First-principles data

diffusion of the Ti self-interstitial in bulk rock-salt TiN
functional: PBEsol
remark: not checked against measurements
migration energy: 0.09 eV

diffusion of the Al self-interstitial in bulk corundum Al2O3, Q = +3
functional: DD-PBE0
remark: the same calculation in r2SCAN missed its lab check; no finite-size charge correction
migration energy: 1.45 eV

rhenium [P6₃/mmc, no. 194], zinc diffusing by the vacancy mechanism, occupying the Re lattice site, associated with a missing Re atom
functional: optB86b-vdW on r²SCAN geometries
remark: not checked against measurements
activation energy for migration in three dimensions: 1.78 eV
E_saddle,max (solute hops) − E_min (solute–vacancy pair): 1.19 eV
binding energy of the solute–vacancy pair (positive values mean binding): 0.21 eV

rhodium monosilicide [Pnma, no. 62], tantalum diffusing by the vacancy mechanism, Rh sublattice, paired with V_Rh, lattice parameters b < a < c
functional: optB86b-vdW on r²SCAN geometries
remark: not checked against measurements; an upper bound; activation energies built on it missed their lab check
activation energy for migration in the [010] direction: 2.73 eV
upper estimate of the hopping barrier for two-dimensional migration within the (001) plane: 2.93 eV
upper bound on the barrier to 3D long-range migration, E_m: 3.29 eV
E_saddle,max (solute hops) − E_min (solute–vacancy pair): 2.05 eV